Formula & Space group & Method & Plasma frequency [eV] & Rms Fermi velocity [×10⁵ m/s] & Resistivity times mean free path [×10⁻¹⁶ Ω m²] & Lowest plasma frequency [eV] & Highest plasma frequency [eV] & Resistivity times mean free path along best axis [×10⁻¹⁶ Ω m²] \\
\hline
MnRhPdIn & I-4m2 & r2SCAN & 3.34 & 6.51 & 29.5 & 3.05 & 3.85 & 22.8 \\